Simulation summary

With r2SCAN+rVV10, we obtain for the reaction Si-OH + HBr → Si-Br + H2O of one molecule with one Si-OH bond in OH-containing amorphous SiO₂ (OH/Si molar ratio 1/6, cell composition Si₃₆O₇₅H₆) (at one 1.61 Å bond picked for a low transition state, with the attacked Si bonded to 4 O, and the leaving O to 1 H and 1 Si at an angle of 125° to the bond, in the product) (remark: the glass is a bond-switching model) a Si–Br_mol distance at the attacked Si of 2.17 Å.

With r2SCAN+rVV10, we obtain for the reaction Si-H + HBr → Si-Br + H2 of one molecule with one Si-H bond in hydrogenated a-Si containing 10 atomic percent hydrogen (represented by H₁₂Si₁₀₈) (at one 1.5 Å bond picked as typical, with the attacked Si bonded to H at 1.50, Si at 2.33, Si at 2.35 and Si at 2.48 Å, and the leaving H to 1 Si, in the product) (remark: a learned potential made the glass) a Si–Br_mol distance at the attacked Si of 2.27 Å.